Crystal, Space group, System, Theory, Remark, Result
trigonal Mg₂H₂O₃, "P3̄m1, no. 164", "sheet, 2-layer slab", r2SCAN+D3(BJ), -, electron affinity 0.54 eV
(101̄1)-oriented rhombohedral Li₆TeO₆ surface, "R3̄, no. 148", thickness t = 5.0 Å, PBEsol, -, ionization energy 4.73 eV
(100)-oriented tetragonal LaC₂ surface, -, thickness t = 3.9 Å, PBE, -, work function 2.86 eV
wurtzite ZnSe, "P6₃mc, no. 186", "In_Zn defect, 1 of 18 replaced", PBEsol, doubtful, net spin moment of the cell 0.258 μB; largest spin moment on one atom 0.066 μB